the reaction AlH2(iPr-amd)* → AlH(iPr-amd)* + H* on Al/Co-terminated CoAl(110) (iPr-amd: N,N'-diisopropylacetamidinate) was studied in harmonic transition-state theory on RPBE//rev-vdW-DF2, where its log10(k_rev/s⁻¹) at 300 °C, per site at unit coverages equals 12.3 and its log10 of the reactive sticking probability at 300 °C equals 0.0.